Calculated properties

Crystal, Space group, Case, Theory, Remark, Result
surface step Rh(CH2CHCH2)(CO)2(ads) → Rh(CH2CHCH2)(CO)(ads) + CO(ads) on Al/Rh-terminated RhAl(110) with a preadsorbed CH3CH(CH2)CH3 coverage of 2.0 nm⁻², -, slab area 1.01 × 10⁻¹⁴ cm² per cell, r2SCAN+rVV10//rev-vdW-DF2, "the same calculation in rev-vdW-DF2 missed its lab check on clean surfaces' barriers; the layer rearranges into a higher form than its reference, and a lower one may exist", "forward barrier Ea,fwd, referenced to the adsorbed reactant 0.38 eV; TS energy vs. gas-phase reactant -3.15 eV; ΔETS relative to the clean surface (gas-phase reference for both) -0.09 eV"
bare Ti(0001), -, "surface Ti atom (bonded to 9 Ti, and to 2 Cl and Mo of the adsorbate; level with the adsorbate-free surface's top heavy atom; one of 2 alike) beside the adsorbed product of the step MoCl5 → MoCl4* + Cl*, coverage 0.84 per nm²", RPBE ΔSCF on r2SCAN+rVV10 geometries, "its lab check passed, but had no case like this; the product may have lower forms", "Ti 2p3/2 binding energy (referenced to the Fermi level, calibrated to one measured line) 453.66 eV; Ti 2p3/2 binding energy shift relative to the substrate peak -0.07 eV"
a-GaZnO (Ga:Zn = 5:1), -, "Ga atom (bonded to 4 O; to 5 O without the defect; 2.13 Å from the defect) at an O vacancy holding one H (charge +1; as H on metal; the missing O was bonded to 3 Ga; nearest metals Ga at 1.9 Å, Ga at 2.0 Å, Ga at 2.1 Å, Ga at 3.0 Å and Ga at 3.5 Å)", r2SCAN, "not checked against measurements; a learned potential made the glass; without the cell's charged background, about 0.2 eV higher per unit of positive charge; with the core hole its sign may differ", "Ga 1s binding energy shift in the initial-state approximation, relative to the Ga mean in the pristine film 0.31 eV; ΔEB(Ga 1s, initial state) with respect to the same site in the defect-free cell 0.27 eV"
α-cristobalite SiO2(101) surface with 4.9 single silanol groups per nm², -, "band of the symmetric C-H stretch of CH3 bonded to Si (2 modes per cell) at the reacting site after the step O-H* + SiMe3(OEt) → O-SiMe2(OEt)* + CH4, computational cell 1.6 nm² in area", rev-vdW-DF2, not checked against measurements; the product may have lower forms, IR intensity per cell with the field normal to the surface 4.0 km/mol
"Ge(110), with one F on each top Ge atom", -, "etch step (*Ge)(*GeF)2GeF + H2O(g) → (*Ge)(*GeF)GeF(OH) + *GeHF (H2O breaking the Ge-Ge chain bond), 1.36 nm² cell", rev-vdW-DF2//r2SCAN+rVV10, not checked against measurements, binding energy of the reactant to the surface (negative if bound) -0.55 eV; energy of the product state with respect to the non-interacting reactants 0.44 eV
Ge adatom on W(110), -, -, transition-state theory on PBEsol with r2SCAN+rVV10's prefactor, the same calculation in r2SCAN+rVV10 missed its lab check on barriers, single-path hopping rate in the most favourable direction at 25 °C 23 s⁻¹; single-path hopping rate in the most favourable direction at 100 °C 4000 s⁻¹; single-path hopping rate in the most favourable direction at 250 °C 1.4e+06 s⁻¹; single-path hopping rate in the most favourable direction at 400 °C 3.7e+07 s⁻¹
diamond cubic Si, Fd-3m, "interstitial Co, charge 0, spin 1/2, about D3d symmetry, nucleus: Si with 1 Co at 2.33 Å and 4 Si at 2.33 to 2.43 Å, 2.33 Å from the atom with the most spin, mean of 6 alike", PBEsol on HSE06 geometries, not HSE06's ground state; another electronic state than HSE06's; not a gapped ground state in this method; the isotropic part lacks core polarization, ²⁹Si a_iso 2.39 MHz; anisotropic part b of the silicon-29 hyperfine interaction (where A∥ = a + 2b) 1.68 MHz
"initially bare TiN(100), then modified (N replaced by 3 F: 2.8 per nm²)", -, "recoil ejection of Ti from the surface, kick along the outward normal to the Ti atom, which has 1 Ti-N and 4 Ti-F bonds to the surface and lies 0.20 Å below the highest atom, 0.71 nm² cell at 0 K", r2SCAN, -, titanium–nitrogen bond length to the surface before the kick 1.95 Å; mean Ti-F bond length between it and the substrate before the kick 1.97 Å; Bader effective charge of the struck titanium atom before momentum transfer 1.92 e; mean Bader charge ⟨q_F⟩ of its bonding partners before the recoil -0.74 e; mean Bader charge ⟨q_N⟩ of its bonding partners before the recoil -1.82 e
β-ZrF4(100), -, "ligand transfer F* + AlCl(CH3)2 → Cl* + AlF(CH3)2, which hands Cl to a top Zr atom (originally bonded to 6 F), 1.54 nm² cell", HSE06-D3(BJ)//r2SCAN+rVV10, r2SCAN+rVV10 missed its lab check on barriers; a higher saddle may lie on the way; a lower path may exist; a more strongly bound state lies off this path, "highest overall barrier between any state and a later state, with the desorption step counted 1.73 eV"
wurtzite GaN, P63mc, "B on Ga's site next to Fe on Ga's site, net spin 5 μB at charge 0 and 4 μB at charge -1", DD-r2SCAN, such values missed their lab check, emission linewidth at 0 K for hole capture by the -1 charge state 0.46 eV
cubic ruthenium monoaluminide, "Pm-3m, #221", "vacancy-mediated In diffusion, replacing aluminum, with an aluminum-site vacancy as its partner", r2SCAN, not checked against measurements; a structure wasn't relaxed in its final electronic state; the vacancy wasn't relaxed in its final electronic state; in the lowest pair an atom of Ru has filled the Al vacancy and left its own site empty, solute–vacancy binding enthalpy at 0 K (positive when the pair is bound) 0.46 eV
bare MgO(100), -, "O atom (bonded to C and Ti, and to Mg of the surface; one of 4 alike) of intact adsorbed Ti(OiPr)4, coverage 0.57 per nm²", r2SCAN on r2SCAN+rVV10 geometries, -, ground-state partial charge on O from Bader analysis -1.22 e; Bader charge of O with the core hole (hole charge included) -0.74 e; Bader electrons gained by the adsorbate upon core-hole creation (overestimates the charge transfer) 0.16; CLS_max − CLS_min for O 1s over like atoms (initial state) 0.09 eV
gas-phase insertion Pt(MeCp)(CH3)3 + SiHCl → Pt(SiHClCH3)(MeCp)(CH3)2, -, -, PW6B95-D3(BJ)//ωB97X-D3(BJ), the same calculation in ωB97M-V missed its lab check on activation energies, "enthalpy of activation at 298 K (singlet pathway, from separated reactants) -7.7 kJ mol⁻¹"
an extra Ir atom in amorphous GeSe, -, Fermi level at mid-gap, r2SCAN, not checked against measurements; a learned potential made the glass, most stable charge state 1 e
AlN(0001) with OH and H2O coadsorbed in a 3:1 ratio and occupying all top-layer Al sites, -, "band of the O-H stretch of weakly hydrogen-bonded OH bonded to Al (the lower in wavenumber of 2 such; 6 modes per cell), computational cell 1.0 nm² in area", PBEsol, "not checked against measurements; the slab has an unscreened polarization field; rough, from few k-points", in-plane infrared intensity Ix + Iy per cell 1300 km/mol
Ge on Si's site near the interface of SiO2 on Si0.75Ge0.25(001) strained to Si, -, "2.2 Å from interface 1 in a-SiO2, coordinated by 4 O", r2SCAN, one site in one model; shallow levels aren't counted, charge state stable throughout the band gap of Si0.75Ge0.25 0.00 e
hexagonal vanadium aluminium carbide, "P6_3/mmc, #194", "interstitial O atom, most stable position, O coordination: 3 Al + 2 V", r2SCAN, "rough, from a coarse k-mesh", relaxation volume ΔV_rel 3.7 Å^3
monoclinic zirconium(IV) oxide, "P2_1/c, #14", "interstitial F atom paired with Nb replacing Zr, charge -1, spin 1/2, about C1 symmetry, nucleus: F with 3 Zr at 2.19 to 2.40 Å and 4 O at 2.29 to 2.45 Å, part of the defect, 3.31 Å from the atom with the most spin", DD-PBE0 on HSE06 geometries, -, isotropic ¹⁹F hyperfine coupling constant -3.07 MHz; ¹⁹F dipolar hyperfine coupling T (A∥ = A_iso + 2T) 2.65 MHz; net spin within the atom's Voronoi cell 0.004 electrons
amorphous phase of In-Ga-Zn-O with 1:1:4 cation stoichiometry, -, "O atom (neighbours Zn at 1.89 Å (which has 3 O), Zn at 1.99 Å (4 O), In at 2.22 Å (4 O), In at 2.35 Å (6 O); 2.11 Å from the defect) at an O vacancy with one H 3.6 Å away (charge 0; as H on metal; the missing O was bonded to 2 In and 2 Zn; the metals nearest to the vacant site are In at 1.9 Å, In at 2.2 Å, Zn at 2.3 Å, Zn at 2.5 Å and In at 3.5 Å)", HSE06 on r2SCAN geometries, a learned potential made the glass; it may ionize in a larger cell; this form is never the stable one in HSE06, l = 0 component of the spin population in the atom's PAW augmentation sphere 0.005 electrons; l = 1 projected spin population in the atom's PAW augmentation sphere 0.060 electrons
tetragonal GaAlSb2, "P-4m2, #115", "Pt replacing Ga, ordered phase of the alloy, optimal growth conditions for incorporation, chemical potentials of -1.91 eV (Pt) and -0.41 eV (Ga) relative to their elemental references", r2SCAN+rVV10 with HSE06 band edges, a lower state may be missing; not checked against measurements, defect formation energy at the valence band maximum (q = 0) 2.99 eV; formation energy for EF in the middle of the band gap 2.99 eV
W diffusion along the Rh(111)/Al-terminated α-Al2O3(0001) coincidence interface, -, "3:1 coincidence cell, rotation angle 30°, Al2O3 strained by -2.2% and -2.2%", PBEsol, the same calculation in r2SCAN missed its lab check; an idealized interface; the cell's two interfaces act on each other across the thin layer, segregation energy from the energetically most favorable site in bulk rhodium (negative if exothermic) -0.33 eV
CoSi2, Fm-3m, "cleavage through a sheet of B on Si sites in the (111) plane, fluorite-type structure, 2.05 B per nm² or 1 per 4 primitive cells of the plane, neutral cell, cut between atomic planes 1.53 Å apart, with Si outermost on both sides", PBEsol on rescaled r2SCAN geometries, not checked against measurements, change in rigid work of separation per B atom relative to the pure crystal 0.67 eV; maximum traction under rigid separation (estimated at the r2SCAN peak-traction opening) 30.6 GPa; relative change in cohesive strength vs. the pure crystal (estimated at the r2SCAN peak-stress separation) 5.1 %
tetragonal InAlP2, "P-4m2, #115", La replacing Al, DD-RSH-CAM, -, "nearest-neighbour La–P distance, charge state 0 2.77 Å; La off-site displacement, q = 0 0.03 Å"
Nb2N, P-31m, Cr on Nb's site, PBEsol on r2SCAN geometries, not checked against measurements, heat of solution of chromium (references: bulk Cr and bulk Nb) 1.55 eV
reaction Ru(C2H5)Cp(CO)2* + O* → Ru(C2H5)Cp(CO)* + CO2* on Ru(0001) precovered with 5.0 O per nm², -, slab area 1.59 × 10⁻¹⁴ cm² per cell, harmonic transition-state theory on optB88-vdW//rev-vdW-DF2, "the same calculation in rev-vdW-DF2 missed its lab check on clean surfaces' barriers; the barrier may be too low, as DFT didn't follow the whole path; DFT didn't follow the whole path; may be too fast, as any rise to the separated fragments isn't counted", "log10 of the forward rate constant in s⁻¹ at 200 °C, per site at unit coverages -3.8; log10 of the forward rate constant in s⁻¹ at 300 °C, per site at unit coverages -1.0; log10 of the forward rate constant in s⁻¹ at 400 °C, per site at unit coverages 1.0"
o-hafnium(IV) oxide, "Pca2_1, #29", "Zr replacing Hf paired with Y replacing Hf, charge 0, spin 1/2, about C1 symmetry, nucleus: Hf with 7 O at 2.08 to 2.21 Å, 2.13 Å from the atom with the most spin", HSE06, the electron may be partly the host's own; the isotropic part lacks core polarization, ¹⁷⁷Hf principal hyperfine coupling constant (smallest in magnitude) -15.8 MHz; intermediate-magnitude principal value of the ¹⁷⁷Hf hyperfine tensor -16.1 MHz; ¹⁷⁷Hf principal hyperfine coupling constant (largest in magnitude) -17.6 MHz
a-InGaZnO4 cooled at a rate of 270 × 10¹² K/s, -, "O atom (bonded to 1 In and 2 Ga; 3.38 Å from the defect) at an O vacancy with one H 2.1 Å away (charge -1; as H on metal; the missing O was bonded to 1 Ga and 3 Zn; the metals nearest to the vacant site are Ga at 1.7 Å, Zn at 1.8 Å, Zn at 2.0 Å, Zn at 2.6 Å and Zn at 2.7 Å)", r2SCAN, "not checked against measurements; a learned potential made the glass; it may ionize in a larger cell; metals trap two of the electrons, and in HSE06 such forms are almost never as stable as charge +1; includes a lasting rearrangement of the glass; without the cell's charged background, about 0.2 eV higher per unit of positive charge; with the core hole its sign may differ", "O 1s binding energy shift in the initial-state approximation, relative to the O mean in the pristine film -0.15 eV; ΔEB(O 1s, initial state) with respect to the same site in the defect-free cell -0.13 eV"
tetragonal rutile tin(IV) oxide, -, "Zn replacing Sn, overall spin moment 2 μB when the defect charge is 0, 1 μB when it is -1", HISS, the same atoms are lower as another defect; such values missed their lab check, "vertical emission energy for radiative electron capture at charge state 0 0.91 eV; vertical absorption energy for exciting an electron from the defect at charge -1 to the conduction band 3.75 eV; vertical PL energy, valence band hole captured by the defect at q = -1 0.30 eV; vertical excitation energy from the VBM to the defect level, initial charge state 0 3.14 eV"
model 2 of the amorphous SiO2/amorphous InGaZnO4 heterostructure, -, Si atom (bonded to 4 O at 1.57 to 1.77 Å; 2.7 Å from the defect's centre; 5.1 Å into the amorphous SiO2 from the interface) at an O vacancy with added H (charge +3; 4.6 Å into the amorphous SiO2 from the interface) in a stack, r2SCAN ΔSCF on HSE06 geometries, atoms' shifts narrowly missed their lab check; one small model of the interface; includes a wider rearrangement of the stack; atoms move off their sites; the passivant doesn't stay bonded at the defect; the frozen core made Si's shifts 12% too large in test molecules, "EB(Si 2p, with defect) − EB(Si 2p, same atom without defect) 2.21 eV"
reaction Ir(Cp)* + O* → Ir(cyclo[CCHCHCHCH])* + OH* on Ir(111), -, -, harmonic transition-state theory on RPBE//rev-vdW-DF2, "an adsorbate's ring lies on the surface, and has nearly left its metal", "log10 of the reverse rate constant in s⁻¹ at 300 °C, per site at unit coverages 9.9"
cluster of 6 Mn atoms on the bare TiC(100) surface, -, most stable three-dimensional or standing geometry, r2SCAN+rVV10, -, closest Mn···Mn contact within the cluster 2.57 Å; shortest distance to a surface C atom 1.95 Å; net Bader charge of the cluster 1.52 e; Σm_Hirshfeld over the cluster atoms (spin only) 9.1 μB; cluster adhesion energy referenced to the unrelaxed gas-phase cluster in its supported shape (positive means bound) 10.61 eV
reaction SiN(CH3)2* → N(CH3)2* + Si* on Ru/Si-terminated CsCl-type RuSi(110) precovered with 14.4 Si per nm², -, slab area 0.97 × 10⁻¹⁴ cm² per cell, harmonic transition-state theory on optB88-vdW//rev-vdW-DF2, the same calculation in rev-vdW-DF2 missed its lab check on clean surfaces' barriers; the surface itself rearranges, log10 of the forward rate coefficient in s⁻¹ at 200 °C 1.5; log10 of the forward rate coefficient in s⁻¹ at 300 °C 3.4; log10 of the forward rate coefficient in s⁻¹ at 400 °C 4.7